Compound  Space group  Case  Theory  Result
orthorhombic Cd1 Se2 Te2 Zn3  Pmm2  neutral V_Cd center, supercell size: 32 atoms  DFT-HSE06  theoretical largest energy gap near the Fermi level 0.983 eV
tetragonal Br1 Cs1 I1 Rb1  P4/mmm  Cl_Br center, 1/8 substitution  DFT-PBEsol  theoretical largest energy gap near the Fermi level 3.852 eV; theoretical E_LUMO − E_HOMO 3.852 eV
orthorhombic Cd1 Mg1 Se3 Zn1  Imm2  -  DFT-HSE06  theoretical largest energy gap near the Fermi level 2.428 eV; theoretical E_LUMO − E_HOMO 2.428 eV
hexagonal S2 Se1 Zn3  P63mc  Te_S center (site 1 of 2), 1/16 substitution  r2SCAN+SOC  theoretical largest energy gap near the Fermi level 1.941 eV; theoretical E_LUMO − E_HOMO 1.941 eV